First-principles data

TaTe₄ [C2/c, no. 15], rhenium substitutional on tantalum (Re_Ta), 1 out of 6 by r2SCAN meta-GGA (remark: doubtful) => substitution energy 2.04 eV
Ti₃Nb₂Ru₅ [P2/m, no. 10] by DFT (PBEsol) => lowest optical phonon at the zone centre (negative if imaginary) 105.1 cm⁻¹